First-principles data

optB88-vdW//rev-vdW-DF2 predicts that the conversion of adsorbed H2O to adsorbed OH plus adsorbed hydrogen on Ru(0001) covered beforehand by 1.3 DMBD per nm² (1.59 nm² cell, dmbd: 2,3-dimethylbutadiene) (remark: the same calculation in rev-vdW-DF2 missed its lab check on clean surfaces' barriers) has a forward activation barrier from the adsorbed reactant of 0.78 eV and a reverse E_a relative to isolated adsorbed products of 1.15 eV.
r2SCAN with semicore states gives an O atom (bonded to 2 In and 2 Ga at 1.88 to 2.43 Å) in amorphous In-Ga oxide (In:Ga = 1:1) (defect-free, quenched sample 6) (remark: such values missed their lab check; a learned potential made the glass) a ¹⁷O quadrupolar coupling constant C_Q of -3.86 MHz.
HSE06 hybrid DFT gives a Ge•(Si₂Ge) dangling bond near the relaxed Si0.5Ge0.5(001)/SiO2 boundary (0.5 Å into the Si0.5Ge0.5 from interface 2, total charge 0, reaction: Ge-H + HCl → Ge-Cl + H2) (remark: one path at one site in one model; the start differs between HSE06 and r2SCAN; not checked against measurements) a forward reaction barrier of 1.42 eV and an energy of reaction (final minus initial state) of 0.29 eV.
harmonic transition-state theory on r2SCAN+rVV10//rev-vdW-DF2 predicts that CH3CHNCH3* → CH3CNCH3* + H* on Al/Cu-terminated θ-CuAl2(101) (remark: the same calculation in rev-vdW-DF2 missed its lab check on barriers) has a log₁₀ of the forward rate constant k_f (s⁻¹) at 200 °C of 5.4, a log₁₀ of the forward rate constant k_f (s⁻¹) at 300 °C of 6.8, a log₁₀ of the forward rate constant k_f (s⁻¹) at 400 °C of 7.9, a log10 of the reverse rate constant in s⁻¹ at 300 °C, per site at unit coverages of 4.8 and a log10 of the reactive sticking probability at 300 °C of 0.0.
r2SCAN with semicore states predicts that a Zn atom (bonded to 4 O at 1.91 to 2.17 Å) in amorphous In-Ga-Zn oxide (In:Ga:Zn = 2:1:3) (defect-free, quenched sample 5) (remark: such values missed their lab check; a learned potential made the glass) has a ⁶⁷Zn quadrupole coupling constant (C_Q) of -27.6 MHz.
HSE06 hybrid DFT gives Ag(Si) in 3C-SiC (F-43m, #216) (3C polytype, charge +1, spin 1, about C3v symmetry, nucleus: Ag with 4 C at 2.13 to 2.14 Å, part of the defect, 2.13 Å from the atom with the most spin) an atomic spin population (Voronoi partitioning) of 0.277 electrons, a spin-up minus spin-down s occupation in the atom's PAW sphere of -0.007 electrons, a net p-electron spin within the atom's projector augmented-wave sphere of 0.056 electrons, a N_d↑ − N_d↓ in the atom's PAW sphere of 0.134 electrons and a N_f↑ − N_f↓ in the atom's PAW sphere of 0.002 electrons.
binary-encounter-Bethe (BEB) theory on G0W0 levels//ωB97X-D3(BJ) gives gaseous TaCl4(NiPr2) (name: tetrachloro(diisopropylamido)tantalum) (remark: not checked against measurements) a rate coefficient for ionization by electron impact (Maxwell–Boltzmann distribution, k_BT_e = 2 eV) of 7.6e-16 m³/s, a rate coefficient for ionization by electron impact (Maxwell–Boltzmann distribution, k_BT_e = 3 eV) of 6.9e-15 m³/s, a rate coefficient for ionization by electron impact (Maxwell–Boltzmann distribution, k_BT_e = 5 eV) of 4.9e-14 m³/s and a rate coefficient for ionization by electron impact (Maxwell–Boltzmann distribution, k_BT_e = 10 eV) of 2.6e-13 m³/s.
ωB97M-V/C-PCM//B3LYP-D4 gives Al–N bond cleavage in Al(NH2)2(NH3)-NHAl(NH2)2(NH3) (a cluster model of AlN) by HF2⁻ in aqueous solution (3 further explicit waters, etchant at 1 mol/L, a path on which the metal first binds the new group) (remark: this method missed its lab check; the change with temperature is unreliable; the metal has fewer neighbors than in many solids, so may react far more easily than its film; the metal may hold too few waters; ωB97M-V's barriers on metals are below measured ones; forms with a further bridge, which can be much lower, were left out) a log10(k_Eyring/s⁻¹) per bond at 80 °C with 1 mol/L etchant of 6.2.
rev-vdW-DF2//r2SCAN+rVV10 gives the reaction H2S(g) → SH* + H* (dissociative adsorption; SH goes to the Si adatom and H to the Si rest atom) at an adatom and the nearest rest atom (bare Si and bare Si) on 2×2 adatom structure of clean Si(111) (1.54 nm² cell) (remark: r2SCAN+rVV10 missed its lab check on barriers) a forward reaction barrier from the adsorbed state of 0.01 eV, an apparent barrier referenced to separated reactants of -0.35 eV and a ΔE‡_rev of 1.73 eV.
r2SCAN+rVV10 gives the reaction Ca-O + NH3 → Ca-NH2 + H-O of one molecule with one Ca-O bond in amorphous CaMgSi2O6 network (at one 2.31 Å bond picked for a low transition state and for a low product, with the attacked Ca bonded to 6 O, and the leaving O to 1 Si and 2 Ca at angles of 108° and 132° to the bond, with the molecule beside it, before it reacts) (remark: a learned potential made the glass; other bonds change too) a Ca–O distance (attacked atom to leaving atom) of 2.36 Å, a r(Ca_attacked–N_molecule) of 3.23 Å, an internuclear distance r from the transferred H to the N of the attacking molecule of 1.03 Å and a separation between the departing oxygen and the hydrogen being transferred of 1.64 Å.
DLPNO-CCSD(T)/CBS//B3LYP-D4 plus ωB97M-V/SMD solvation predicts that the aqueous oxidation of the Si-Si bond of SiF3-SiH2PH2 (a cluster model of phosphorus-doped silicon) by H2O2 (3 further explicit waters, etchant at 1 mol/L, multistep oxidation) (remark: this method missed its lab check) has a Gibbs free energy of activation ΔG‡ at 25 °C for the greatest climb from the reactants or any previously reached minimum of 60.4 kJ/mol and a log10(k_Eyring/s⁻¹) per bond at 25 °C with 1 mol/L etchant of 2.2.
PW6B95-D3(BJ)//ωB97X-D3(BJ) gives the gas-phase ligand exchange WH2Cp2 + Al(N(CH3)2)3 → WH(N(CH3)2)Cp2 + AlH(N(CH3)2)2 (remark: not checked against measurements; the saddle lies below the separated products) an activation enthalpy ΔH‡ at 298 K for the singlet pathway from isolated reactants of 89.9 kJ/mol.
r2SCAN+rVV10 predicts that monoclinic (P21/c) HfO2 with Ce on 12.5% of the cation sites (clamped to the polar phase's (111) plane at 0% biaxial strain, in its own lowest orientation, one quasi-random Hf28Ce4O64 cell) (remark: not checked against measurements; the monoclinic phase is strongly distorted) has an energy difference from the polar Pca2_1 film, E − E_film(Pca2_1) of 44.3 meV per formula unit.
HSE06 on r2SCAN geometries predicts that an O atom (bonded to 1 Ga and 2 Zn; 3.53 Å from the defect) at an O vacancy (charge +2; the missing O was bonded to 4 Zn; nearest metals Zn at 2.2 Å, Zn at 2.6 Å, Zn at 2.8 Å, Ga at 3.1 Å and Zn at 3.3 Å) in amorphous Ga-Zn mixed oxide with a molar Ga-to-Zn ratio of 1:2 (remark: such values missed their lab check; a learned potential made the glass; includes a lasting rearrangement of the glass) has a ¹⁷O quadrupolar coupling constant C_Q of 4.68 MHz.
RPBE//rev-vdW-DF2 gives the W(CH3)Cl5* fragmentation step giving WCl5* + CH3* on an W(110) slab (remark: this method puts whole depositions too far uphill) a reaction energy with each species adsorbed separately of -3.04 eV.
r2SCAN with semicore states gives an O atom (bonded to 1 In, 2 Ga and 1 Zn at 1.91 to 2.15 Å) in amorphous InGaZnO_x (In/Ga/Zn molar ratio 2/3/1) (defect-free, quenched sample 5) (remark: such values missed their lab check; a learned potential made the glass) a ¹⁷O quadrupolar coupling constant C_Q of -2.22 MHz.
G0W0@r2SCAN + r2SCAN relaxation energies predicts that Ce(Li) in ferroelectric TaLiO3 (remark: less sure for a partly filled d or f shell; the host's gap is unsure; a doubtful quasiparticle; not converged with the cell's size; not checked against measurements) has an E(+3/+2) - E_VBM of 2.94 eV.
r2SCAN ΔSCF on r2SCAN+rVV10 geometries predicts that a C atom (bonded to O and Mo; C-O 1.14 Å, C-Mo 2.06 Å; one of 2 alike) of intact adsorbed Mo(CO)6 on bare AlN(10-10) surface (coverage 1.08 per nm²) (remark: its lab check passed, but had no case like this; a bond of the surface opens) has a BE(C 1s) relative to E_vac of the surface prior to adsorption (single-line experimental calibration) of 290.67 eV.
HISS predicts that near-interface Si dangling bond (back bonds: 2 Si, 1 O) in HfO2 on Si(001) (0.4 Å into the Si from interface 1, the upper (001) face of Si against HfO2, total charge 0, reaction: Si-H → H in one of that atom's back bonds) (remark: one path at one site in one model; the same calculation in HSE06 missed its lab check) has a forward reaction barrier of 2.15 eV, an energy of the transition state relative to the final state of 0.12 eV and an energy of reaction (final minus initial state) of 2.03 eV.
r2SCAN on HSE06 geometries predicts that the Y(Ge)–N(O) pair in hexagonal GeO2 (charge 0, spin 1, about C1 symmetry, nucleus: O with 2 Ge at 1.73 to 1.74 Å, 2.78 Å from the atom with the most spin) has a ¹⁷O NQCC of -7.42 MHz and an atomic spin population (Voronoi partitioning) of 0.018 electrons.
RPBE//r2SCAN+rVV10 gives the reaction Y* + 3 F* + 2 CO(g) → Y vacancy + YF3(CO)2(g) at a top Y atom (originally bonded to 3 O and 3 F) on fluorinated (111) facet of bixbyite Y2O3 carrying 3.1 F per square nanometre (1.94 nm² cell) (remark: not checked against measurements) an overall reaction energy per atom removed of 5.39 eV.
r2SCAN meta-GGA predicts that Cu on Dy's site in Dy2O3 (Ia-3) (on the 8a site with 6 O neighbours at a mean 2.28 Å) has a Bader charge of the Cu atom in charge state +2 of 1.47 e, a Bader charge of the Cu atom in charge state +1 of 1.41 e, a Bader charge of the Cu atom in charge state 0 of 1.37 e, a Bader charge of the Cu atom in charge state -1 of 1.19 e and a Bader charge of the Cu atom in charge state -2 of 0.60 e.
DD-PBE0 on HSE06 geometries predicts that the S(As)–Ga(As) pair in GaAs (charge 0, spin 1/2, about C1 symmetry, nucleus: Ga with 1 Ga at 2.43 Å and 3 As at 2.46 to 2.51 Å, 2.43 Å from the atom with the most spin) (remark: sensitive to the k-mesh; the isotropic part lacks core polarization) has a ⁶⁹Ga isotropic hyperfine coupling of 160 MHz and a ⁶⁹Ga anisotropic hyperfine parameter b (A∥ = a + 2b) of 18.2 MHz.
DD-r2SCAN predicts that the Vac(C)–O(C) pair in C (Fd-3m, #227) (net spin 1 μB at charge +1 and 2 μB at charge 0) (remark: may be a broken-symmetry spin state; such values missed their lab check) has a PL FWHM (0 K, electron capture, initial charge +1) of 0.22 eV and a PL band width W(0 K) for hole capture by the 0 state of 0.25 eV.
DD-RSH-CAM gives Ir(Al) in Al7BN8 (Cm, #8) (an ordered alloy, on the 4b site with 4 N neighbours at a mean 1.90 Å) (remark: spin-orbit coupling matters here, and is left out; less sure for a partly filled d or f shell) an E(-3/-4) - E_VBM of 5.01 eV and an E_CBM - E(-3/-4) of 0.89 eV.
r2SCAN ΔSCF on HSE06 geometries predicts that a Si atom (bonded to 1 H at 1.60 Å, 1 O at 1.61 Å and 2 Si at 2.34 to 2.38 Å; bonded to the added H; 1.0 Å into the Si from the interface) at interstitial H (charge +1; 1.3 Å into the Si from the interface) in a stack of SiO2 on Si(110) (remark: atoms' shifts narrowly missed their lab check; one small model of the interface; a final state kept from drawing electrons into an empty level; the frozen core made Si's shifts 12% too large in test molecules) has a Si 2p CLS vs. the average BE inside defect-free Si of 2.10 eV.
PBEsol on r2SCAN geometries gives Cr(Si) in NiSi (Pnma, #62) (remark: not checked against measurements) a solution energy of Cr relative to bulk Cr and bulk Si of 2.39 eV.
PBE0-D3(BJ)//ωB97X-D3(BJ) gives the SiH2I2···GeH2 reactant complex on the gas-phase insertion pathway to GeH3SiHI2 (singlet) (remark: not checked against measurements) an enthalpy at 298 K with respect to the infinitely separated reactants of -58.2 kJ/mol.
PBEsol on HSE06 geometries gives C(O) in hexagonal La2O3 (P-3m1, #164) (charge 0, spin 1, on the O site with 6 La at a mean 2.73 Å, about C2h symmetry, nucleus: O with 4 La at 2.34 to 2.44 Å, 5.08 Å from the atom with the most spin, mean of 2 alike) an isotropic ¹⁷O hyperfine constant A_iso of -1.22 MHz, an anisotropic part b of the ¹⁷O hyperfine interaction (A∥ = a_iso + 2b) of -0.68 MHz, a ¹⁷O NQCC of -0.50 MHz and an atomic spin population (Voronoi partitioning) of 0.008 electrons.
ωB97M-V//ωB97X-D3(BJ) gives the gas-phase dissociation Ti(OMe)4(AsH3) → Ti(OMe)3(AsH3) + OCH3 (remark: not checked against measurements) a BDE at 0 K of 3.95 eV.
DD-r2SCAN predicts that the Vac(N)–Hf(Si) pair in beta-Si3N4 (on the N site with 3 Si neighbours at a mean 1.74 Å, net spin 0 μB at charge -1 and 1 μB at charge -2, in a metastable form at charge -1) (remark: such barriers missed their lab check, and real ones can be far lower) has a classical e⁻ capture barrier (CCD curve crossing, q_initial = -1) of 0.52 eV and a Marcus barrier for conduction-band electron capture by the -1 charge state of 0.47 eV.
HISS predicts that Zr on Si's site next to Zr on Si's site in alpha-quartz SiO2 (P3221) (net spin 1 μB at charge +1 and 0 μB at charge 0) (remark: it has rearranged away from the named sites; the pair isn't bound at some charges; this method missed its lab check) has an E(+1/0) - E_VBM of 1.44 eV and a donor ionization energy (+1/0) of 7.53 eV.